Simulation summary

Calculations on the (10-10) surface of Zr2V3Ir (P63/mmc) (8.9 Å film) with HSE06 yield a computed energy band gap of 0.00 eV.